Computed values

With r2SCAN with a full core hole, we obtain for an O atom (neighbours Ga at 1.90 Å (which has 4 O), Zn at 1.99 Å (4 O), Zn at 2.19 Å (5 O), In at 2.25 Å (6 O)) in a-InGaZnO4 cooled at a rate of 3 × 10¹² K/s (sample 2, generated by quenching, no defect introduced, smeared by 1 eV, energy axis anchored to the peak position measured for ZnO) (remark: such values missed their lab check; a learned potential made the glass) an E_onset (O K-edge, σ = 0.25 Mb) of 532.32 eV, a center of gravity of the O K-edge absorption from 528 to 548 eV of 538.15 eV, a position of the 1st of 2 absorption peaks at the O K edge of 534.0 eV and a photon energy of O K-edge absorption peak 2 of 2 of 536.7 eV.